{"formula": "the gas-phase protolysis Pt(CH3)2(cod) + CH3CH(CH3)OH → Pt(CH3CH(CH3)O)(CH3)(cod) + CH4", "case": "cod: 1,5-cyclooctadiene", "xc": "ωB97M-V//ωB97X-D3(BJ)", "remark": "this method missed its lab check on activation energies", "activation enthalpy at 298 K relative to the separated reactants on the singlet surface [kJ/mol]": 119.6}
{"formula": "α-Al2O3", "sg": "R-3c", "case": "C on Al's site next to Zn on Al's site, charge +2, spin 1, about C1 symmetry, nucleus: O with 2 Al at 1.86 to 1.90 Å and 1 Zn at 1.96 Å, with the most spin", "xc": "r2SCAN on HSE06 geometries", "remark": "in a test radical the isotropic part was over 25% off the all-electron value", "a_iso(¹⁷O) [MHz]": -43.8, "¹⁷O dipolar hyperfine coupling T (A∥ = a_iso + 2T) [MHz]": -51.1}
{"formula": "antipolar o-Hf0.5Zr0.5O2 (Pbca) with uncompensated V_O on 3.12% of O sites", "case": "Hf16Zr16O62 SQS supercell, one configuration, matched to the polar phase's (111) plane at +2% biaxial strain, own lowest-energy orientation", "xc": "r2SCAN+rVV10", "volume per cation [Å^3]": 34.02, "in-plane film stress, averaged over the two in-plane directions (tensile > 0) [GPa]": 8.2}
{"formula": "atomic H adsorbed on Al/Co-terminated CoAl(110) precovered with 6.6 Al(CH3) per nm²", "case": "0.91 nm² cell", "xc": "r2SCAN+rVV10//rev-vdW-DF2", "remark": "the same calculation in rev-vdW-DF2 missed its lab check on clean surfaces; the slab's lower magnetic state isn't used", "formation energy w.r.t. H2 gas [eV]": -0.61, "shift in adsorption energy vs. the clean surface (positive if weaker) [eV]": 0.24}
{"formula": "single Si vacancy in the near-interface region of Si3N4 on (111)-oriented Si", "case": "in Si, 7.0 Å from interface 1, site coordinated by 4 Si, EF at the Si VBM, chemical potential referenced to Si", "xc": "HISS", "remark": "one site in one model; a nearby site is lower; a lower state of another sort isn't counted; not converged with the cell's size; not checked against measurements", "formation energy (q = -2) [eV]": 7.13}
{"formula": "O vacancy in amorphous In–Zn–O with a cation ratio In:Zn of 1:2", "case": "156-atom supercell, sample 1", "xc": "HISS + transition-state theory with r2SCAN prefactors", "remark": "a learned potential made the glass; not checked against measurements", "defect diffusivity at 200 °C in charge state +2, as log10(D in cm²/s)": -15.2, "defect diffusivity at 300 °C in charge state +2, as log10(D in cm²/s)": -12.7, "defect diffusivity at 400 °C in charge state +2, as log10(D in cm²/s)": -10.9}
{"formula": "aqueous cleavage of the Hf-O bond of Hf(OH)3-OTi(OH)3 (a cluster model of doped or mixed HfO2) by F⁻", "case": "3 additional explicit H₂O, etchant at 1 mol L⁻¹, path starting with binding of the new group at the metal center", "xc": "B3LYP-D4/C-PCM", "remark": "this method missed its lab check; the metal has fewer neighbors than in many solids, so may react far more easily than its film; the metal may hold too few waters; ωB97M-V's barriers on metals are below measured ones; forms with a further bridge, which can be much lower, were left out", "Gibbs free energy rise ΔG (25 °C, between the two barrier-defining points of ωB97M-V) [kJ/mol]": 69.3}
{"formula": "reaction Ru(CH2CHCHCH2)(PhEt)* → Ru(CH2CHCHCH2)* + PhEt* on Ru(0001) precovered with 7.5 CO per nm²", "case": "1.59 nm² cell, PhEt: ethylbenzene", "xc": "harmonic transition-state theory on rev-vdW-DF2", "remark": "this method missed its lab check on clean surfaces' barriers; an adsorbate's ring lies on the surface, and has nearly left its metal; an adsorbed state may be short-lived; may be too fast, as any rise to the separated fragments isn't counted", "log10(k1/s⁻¹), forward step, T = 200 °C": 9.5, "log10(k1/s⁻¹), forward step, T = 300 °C": 10.2, "log10(k1/s⁻¹), forward step, T = 400 °C": 10.7}
{"formula": "the reaction 12 CoSi2(s) + Co(Me-amd)2(g) → Si3N4(s) + 13 CoSi(s) + 8 SiC(s) + 9 H2(g)", "case": "Me-amd: N,N'-dimethylacetamidinate", "xc": "r2SCAN+rVV10//rev-vdW-DF2", "remark": "this method missed its lab check, putting depositions too far uphill", "Gibbs free energy of reaction at 200 °C and 1 bar partial pressure of each gas [eV]": -16.06, "Gibbs free energy of reaction at 300 °C and 1 bar partial pressure of each gas [eV]": -16.70, "Gibbs free energy of reaction at 400 °C and 1 bar partial pressure of each gas [eV]": -17.34}
{"formula": "gas-phase loss of an Cl atom from MoCl5(thf), giving MoCl4(thf)", "case": "thf: tetrahydrofuran", "xc": "ωB97M-V//ωB97X-D3(BJ)", "remark": "not checked against measurements", "D_0 [eV]": 1.60}
{"formula": "atomic H adsorbed on Al/Ni-terminated NiAl(110) precovered with 7.5 I per nm²", "case": "0.94 nm² cell", "xc": "rev-vdW-DF2", "nearest surface Ni distance from adsorbate H [Å]": 1.64, "nearest surface Al distance from adsorbate H [Å]": 1.88}
{"formula": "gas-phase dissociative ionization e⁻ + CrO2(NMe2)2 → CrO(NMe2)2⁺ + O + 2 e⁻", "xc": "PBE0-D3(BJ)//ωB97X-D3(BJ)", "remark": "not checked against measurements; the double hybrid and the other functionals disagree", "0 K thermochemical threshold energy [eV]": 11.60}
{"formula": "a 6-atom Mn cluster on α-cristobalite SiO2(101) with 4.9 F per nm²", "case": "lowest form found, unreacted with the surface", "xc": "r2SCAN+rVV10", "remark": "this method missed its lab check; rests on an intact structure that is metastable against reacting with the surface; its magnetic state differs between methods", "energy per atom to break the cluster up completely into isolated adatoms on the surface [eV]": 1.33, "detachment energy of one atom to an isolated adatom [eV]": 1.52, "per-atom atomisation energy of the adsorbed cluster into gas-phase atoms, leaving the clean slab [eV]": 1.48, "ΔE of fission into supported clusters of size 4 and 2 [eV]": 2.73, "ΔE of fission into supported clusters of size 3 and 3 [eV]": 2.84}
{"formula": "Si diffusion along the coincidence interface of Rh(111) with Ti-terminated TiN(111)", "case": "matched at 16:13 surface cells, rotated by 13.9°, TiN strained by -0.4% and -0.4%", "xc": "DFT-PBEsol", "remark": "the same calculation in r2SCAN missed its lab check; an idealized interface", "ΔE_seg (reference: most stable solute site in bulk Rh, negative = segregation favored) [eV]": 0.00}
{"formula": "amorphous In-Ga oxide (In:Ga = 1:1)", "case": "In atom (bonded to 5 O; 2.67 Å from the defect) at an O vacancy (charge +2; the missing O was bonded to 3 In; nearest metals In at 2.7 Å, In at 2.7 Å, Ga at 2.8 Å, In at 2.9 Å and In at 3.2 Å)", "xc": "DFT (r2SCAN)", "remark": "not checked against measurements; a learned potential made the glass; without the cell's charged background, about 0.2 eV higher per unit of positive charge; with the core hole its sign may differ", "initial-state ΔBE(In 1s) vs. the In mean in the defect-free film [eV]": 0.26, "initial-state In 1s core-level binding energy shift relative to the same atom in the defect-free structure [eV]": 0.29}
{"formula": "Si-H bond scission in Si(SiH3)(OH)2-H by HF2⁻ and NH4⁺ in aqueous solution (model of silicon)", "case": "1 M pre-complexed etchant, +3 explicit H2O, associative route", "xc": "r2SCAN-D4/SMD//B3LYP-D4", "remark": "this method missed its lab check", "ΔG‡ at 25 °C (maximum rise in G from the reactants or any prior minimum) [kJ/mol]": 45.8, "log₁₀(k_TST/s⁻¹) per bond (25 °C, [preassociated etchant] = 1 M)": 4.8}